Simulation summary

layered lithium niobite, Co on the Li site, 1 in 8 by GGA-PBEsol → total spin moment per cell 2 μ_B, maximum local spin moment 1.857 μ_B
Cs3RbGd4Se8 [R-3m] by PET-OMat-S (machine-learned potential) → elastic constant C44 19.82 GPa, highest phonon frequency at q = 0 for the cell used in the calculation 158.6 cm⁻¹, ΔH_mix relative to RbGdSe2 (R-3m) and CsGdSe2 (R-3m) 3.170 meV/atom, Voigt-Reuss-Hill Poisson ratio ν_VRH 0.249, longitudinal sound velocity vl (polycrystalline) 3.335 km/s, transverse wave speed cT in a polycrystalline solid 1.927 km/s
CoPt4 [R-3m, rhombohedral] by MEAM (force field) (remark: without LO-TO splitting) → ω_max(Γ) 206 cm⁻¹
In4BiTe3 [I4/mmm, tetragonal], I on the Te site (site 1 of 2), 1 in 12 by r²SCAN → density of states within about 0.4 eV of the Fermi energy 0.368 states/eV per atom
(110)-oriented NbCuAl surface [I4mm, tetragonal], 8.1 Å film by r²SCAN → surface formation energy 1.96 J m⁻²
(001)-oriented TaNb2W8 surface [C2/m, monoclinic], 13.7 Å film by r2SCAN+SOC → density of states within about 0.2 eV of the Fermi energy 0.633 states/eV per atom
(100)-oriented Mg5STe4 surface [I-4m2, tetragonal], 9.0 Å film by SCAN (remark: doubtful: the cells may differ in a second way, such as a distortion that only some of them made, so their differences needn't come from the stated change) → EA 3.07 eV
La2Au3Zn6 [P31m, trigonal], neutral Au antisite on the La site, 33-atom cell by r²SCAN → density of states within about 0.4 eV of the Fermi energy 0.487 states/eV per atom
Mn2Pd3Cu [P4/mmm, tetragonal] by r²SCAN (remark: not the ground state) → total magnetic moment per atom 1.54 μ_B/atom
Ru2Cl5I [Amm2, orthorhombic] by HSE06 (remark: doubtful: the result may owe much to the strain of another method's geometry) → density of states within about 0.4 eV of the Fermi energy 0.408 states/eV per atom
wurtz-stannite MgCu2SiSe4, Fe on the Mg site, 1 in 8 by r2SCAN+rVV10 → total spin moment per cell 4 μ_B, maximum local spin moment 3.416 μ_B
LiBa5Nb4O15 [R-3m, rhombohedral], neutral Nb self-interstitial, 25-atom cell by GGA-PBEsol → density of states within about 0.4 eV of the Fermi energy 0.271 states/eV per atom